{"compound": "ScAu2Sn", "space_group": "#225", "method": "r2SCAN meta-GGA", "magnetic moment per atom [μB/atom]": 0.00}
{"compound": "Ga2Te5", "space_group": "P21/c", "method": "r²SCAN+rVV10", "magnetic moment per atom [μB/atom]": 0.00}
{"compound": "Lu3Al2B3O12", "space_group": "#230", "method": "r2SCAN meta-GGA", "magnetic moment per atom [μB/atom]": 0.00}
{"compound": "Ge2SeS", "space_group": "#26", "method": "r²SCAN+D4", "magnetic moment per atom [μB/atom]": 0.00}
{"compound": "Be2Ge5N8", "space_group": "#31", "method": "r2SCAN meta-GGA", "magnetic moment per atom [μB/atom]": 0.00}
{"compound": "AgAuZn2", "space_group": "#4", "method": "r2SCAN meta-GGA", "magnetic moment per atom [μB/atom]": 0.00}
{"compound": "La2Dy3Ge4", "space_group": "P21/c", "method": "r2SCAN meta-GGA", "remark": "4f moments left out", "magnetic moment per atom [μB/atom]": 0.00}
{"compound": "Ti2CdC", "space_group": "P63/mmc", "method": "DFT (PBEsol)", "magnetic moment per atom [μB/atom]": 0.00}
{"compound": "InZrSe3", "space_group": "P-3m1", "method": "r²SCAN+rVV10", "magnetic moment per atom [μB/atom]": 0.00}
{"compound": "HgMo3Te2Se4", "space_group": "#187", "method": "r²SCAN+rVV10", "magnetic moment per atom [μB/atom]": 0.00}
{"compound": "ThCr2Si2-type SrPd2Sb2", "method": "r²SCAN+rVV10", "magnetic moment per atom [μB/atom]": 0.00}
{"compound": "TlSbSe2", "space_group": "#166", "method": "r²SCAN+rVV10", "magnetic moment per atom [μB/atom]": 0.00}
{"compound": "CdNiO3", "space_group": "R-3", "method": "r²SCAN+U", "magnetic moment per atom [μB/atom]": 0.00}
{"compound": "Ti2V3O10", "space_group": "#31", "method": "r²SCAN+U", "remark": "the magnetic order is undecided", "magnetic moment per atom [μB/atom]": 0.00}
{"compound": "CuAlS2", "space_group": "#4", "method": "HSE06 hybrid DFT", "magnetic moment per atom [μB/atom]": 0.00}
{"compound": "BaPt2Ag", "space_group": "#166", "method": "r2SCAN meta-GGA", "magnetic moment per atom [μB/atom]": 0.00}